{"compound": "tetragonal Al₇AsSb₆", "space_group": "I4̄m2, No. 119", "method": "DFT (PBEsol)", "atomic volume [Å^3/atom]": 28.2}